- titanium nitride (space group Fm3̄m), type A step edge (close-packed, square-microfaceted) on the titanium-terminated (111) face, step one layer high on vicinal (113) (terraces 4.3 Å), unreconstructed, termination second lowest in PBEsol energy at midway chemical potentials, lowest-coordinated atom Ti with 3 neighbours, 0.33 more N atoms per period than bulk and terraces: r²SCAN+rVV10 on rescaled PBEsol geometries (remark: run without spin, though a magnetic state lies lower; such dipoles came out smaller than the few measured ones) step dipole moment per period (positive if it lowers the work function) 0.544 D